formula, space group, system, theory, remark, result
zirconium vacancy defect in the amorphous phase of ZrB₂, -, averaged over sites, RPBE on r²SCAN geometries, not checked against measurements; a learned potential made the glass; sites were chosen for an easy hop of the host's atom, jump barrier of a neighbouring Zr atom into the vacant site 1.33 eV
parallel bilayer of PtS2 on H-MoTe2 in AbA BcA stacking, -, "stacking sequence read from the bottom up, capital letters denote anions, lattice-matched by strain", rev-vdW-DF2 with spin-orbit coupling, not checked against measurements, valence band maximum at the K point with respect to the top-surface vacuum level -5.460 eV; layer-projected weight of the valence band maximum (VBM) on layer 1 from the bottom 100 %; layer-projected weight of the valence band maximum (VBM) on layer 2 from the bottom 0.00 %; CB edge position (0.73 of the way from the zone centre to K) vs. top vacuum level -4.774 eV; fraction of the CBM probability density in layer 1 from the bottom 16 %; fraction of the CBM probability density in layer 2 from the bottom 84 %
[WO(OH)₅]2- (solvent: water), -, "octahedrally coordinated, doublet spin state", B3LYP-D4/C-PCM with no outer waters, -, W–oxo bond length 1.767 Å; shortest distance from W to a coordinated hydroxide oxygen 2.022 Å; longest W–O(hydroxide) bond length 2.126 Å
amorphous In-Ga oxide (In:Ga = 3:1), -, "O atom (neighbours Ga at 2.01 Å (which has 5 O), In at 2.18 Å (6 O), In at 2.18 Å (5 O), In at 2.19 Å (6 O); 3.07 Å from the defect) at an O vacancy (charge +2; the missing O was bonded to 3 In and 1 Ga; nearest metals Ga at 1.9 Å, In at 2.3 Å, In at 2.5 Å, In at 2.5 Å and In at 3.4 Å), 1 eV broadening, energy scale calibrated to ZnO's measured peak", LAK with a full core hole on r²SCAN geometries, such values missed their lab check; a learned potential made the glass; includes a lasting rearrangement of the glass, photon energy at which the O K-edge absorption cross section first reaches 0.25 Mb 531.95 eV; O K-edge XAS centroid (528–548 eV) 538.51 eV; O K-edge XAS peak position (1st of 2 peaks) 533.9 eV; position of the 2nd of 2 oxygen K-edge absorption peaks 538.6 eV
CaTl₃ intermetallic, Pm-3m, -, PBEsol + Boltzmann transport with electron-phonon scattering, the same calculation in r2SCAN missed its lab check on Hall coefficients for a constant mean free path, "normal Hall coefficient at 295 K (low field, negative for n-type conduction) -0.512 ×10⁻¹⁰ m³/C; lattice-scattering-limited Hall mobility at 295 K 3.4 cm2/V·s"
two-atom system of uncharged Cl and As in free space, -, "lowest state found, referenced to the free atoms", scalar-relativistic r²SCAN, not checked against measurements, V(r = 0.5 Å) 1105.5 eV; V(r = 0.6 Å) 604.3 eV; V(r = 0.7 Å) 353.8 eV; V(r = 0.8 Å) 221.9 eV; V(r = 0.9 Å) 145.2 eV; V(r = 1 Å) 96.11 eV
peroxo species hosting self-trapped holes (charge state +2) in reduced-density a-InGaZnO₄ (5.53 g/cm³), -, averaged over sites at the valence band maximum, HSE06, "a learned potential made the glass; not checked against measurements, and a related check on crystals missed", E_c − ε(0/2+) 1.78 eV; ε(0/2+) − E_v 0.74 eV
freestanding polar orthorhombic (Pmn2_1) HfO₂ (011) slab with 2 cation layers, -, "indices referred to a 3.4 × 5.1 × 3.8 Å cell, clean surfaces, faces labeled by the as-cut polarization", one-shot HSE06 on r²SCAN+rVV10 orbitals and geometries, not checked against measurements, ΔE_bulk of the parent phase relative to the m-phase (P21/c) 136.2 meV per cation
GaAs(110) with one OH adsorbed at each top-layer Ga site and one H at each top-layer As site, -, "surface O atom (bonded to Ga, and to Hf of the adsorbate; level with the adsorbate-free surface's top heavy atom) beside the adsorbed product of the step O-H* + Hf(NMe2)4 → O-Hf(NMe2)3* + HNMe2, at a coverage of 0.74/nm²", HSE06 ΔSCF on r²SCAN+rVV10 geometries, "its lab check passed, but had no case like this; the surface is metastable, as it has a lower form; the product may have lower forms", oxygen 1s ionisation energy referred to the adsorbate-free surface's vacuum level after calibration against a single measured line 534.30 eV
gas-phase reaction ZrCl3(NEtMe) → ZrHCl3 + MeN=CHMe, -, -, PBE0-D3(BJ), -, size of the imaginary frequency along the reaction coordinate at the transition state 205 cm^-1; C···H separation in the TS structure for the bond undergoing scission 1.914 Å; Zr···N separation in the TS structure for the bond undergoing scission 2.286 Å; TS Zr-H bond distance (bond being made) 1.886 Å
wurtzite GaN, P63mc, "Li on Ga's site next to interstitial H, net spin 2 μB at charge +1 and 1 μB at charge 0", HSE06, from an extrapolated curve; such values missed their lab check, "reorganization energy in charge state +1, from the optimized geometry of charge state 0 0.54 eV; Huang–Rhys S of the final charge state +1 after a vertical transition at the geometry of charge state 0 14"
AlH(CH₃)₂F + RhF₅ → Rh(CH₃)F₅ + AlH(CH₃)F reaction with all species adsorbed on Al/Rh-terminated RhAl(110), -, -, harmonic transition-state theory on rev-vdW-DF2, "this method missed its lab check on barriers; only an estimate, as no saddle converged", base-10 logarithm of the per-site reverse rate constant in s⁻¹ at 300 °C and unit coverages 11.7
4H-SiC, -, "F-on-C substitution, at the 2b Wyckoff position with 4 Si nearest neighbours, average distance 1.88 Å", DD-RSH-CAM, -, highest stable charge state 3 e; lowest stable charge state -1 e
Ru, P6₃/mmc, "free-standing (0001) nanofilm (thickness 2.99 nm), 14 atomic planes, ordered array of 7.9 O adatoms per nm² on the upper surface", r²SCAN, this method missed its lab check on elements' work functions, "electron work function W, mean of the top and bottom sides 5.35 eV"
free-standing (100) slab of polar orthorhombic (Pca21) Hf₀.₅Zr₀.₅O₂ with 6 cation layers, -, "bare faces, alternately stacked Hf and Zr planes, polar direction parallel to c", HSE06 on r²SCAN+rVV10 geometries, not checked against measurements; the k-mesh can miss a band edge, "depth of the bulk conduction band minimum below the vacuum level of the positive polar face 2.91 eV; χ (bulk CBM, P⁻ surface) 3.11 eV"
a shorted capacitor of polar (Pca21) Hf0.5Zr0.5O2 (001) between Co-ended CoSi2(001) electrodes, -, "8 cation planes thick, ordered alloy, fluorite-type CoSi2 strained to fit the film, abrupt single-domain model, polarization counted from cubic fluorite", r²SCAN+rVV10, the same calculation in HSE06 missed its lab check; the electrode is strained by up to 5.1%, Φ_n (P pointing away from the interface) 1.58 eV; Φ_n (P pointing toward the interface) 2.77 eV; hole Schottky barrier height with polarization pointing away from the interface 3.05 eV; E_F − E_V at the interface that the polarisation points towards 1.86 eV